Computed values

Calculations on the Σ5 (310)[001] symmetric tilt GB in CsCl-type NiAl with Ag on Al sites (1.29 solute atoms/nm²) with r²SCAN (remark: not checked against measurements) yield a ΔE_seg, most stable site, referenced to the like site in bulk NiAl (negative for binding) of -0.70 eV.